Calculated properties

Crystal, Space group, Case, Theory, Calculated bandgap energy [eV]
NiRe2O8, "P-3m1, No. 164", under biaxial strain of +3% in the (0001) plane, RS-DDH, 5.74
Sc3Se2S, Immm, -1% uniaxial strain along [001], DFT (LDA), 0.00
In5AlAs6, "P-4m2, No. 115", -, DFT-HSE06, 0.71
YIn2Ga2N5, "Imm2, No. 44", at the lattice parameters of ScIn2Ga2N5, DFT-HSE06, 1.69